DFT results

LDA gives Y2ScInN4 (space group P2/m) (-1.6% biaxial strain in the (001) plane) an average volume per atom of 12.6 Å³/atom.